Simulation summary

We ran PBEsol on monoclinic ZnGa2SnN4 [Pm, No. 6] and found that its wavenumber of the lowest-lying optical phonon at the Brillouin zone centre (negative if imaginary) is 101.7 cm^-1.
When monoclinic VMoB2 [Cc, No. 9] is calculated with PBEsol, the formation energy per atom is -0.73 eV atom⁻¹.
We ran PET-MAD-S 1.6 (machine-learned potential) on cubic ordered Cs0.75Rb0.25F [Im-3m, No. 229] (remark: without LO-TO splitting) and found that its highest-frequency Γ mode without LO–TO splitting is 152 cm^-1.
We ran r2SCAN on rhombohedral TiVN2 [R-3m, No. 166] and found that its calculated band gap is 0.00 eV.
We ran r2SCAN on rhombohedral Ti3VC2N2 [R-3m, No. 166] and found that its atomic volume is 9.5 Å³ per atom.
We ran HSE06 on ErZrCo2 [Fm-3m] (+1.5% biaxial strain in the (110) plane) and found that its magnetic moment per atom is 1.10 μB/atom.
We ran PBEsol on monoclinic Si3Ge4 [C2/m, No. 12] and found that its atomic volume is 21.7 Å³ per atom.
When KLaBr4 [P4/mmm] is calculated with RPA@r²SCAN, the formation energy per atom is -2.22 eV atom⁻¹.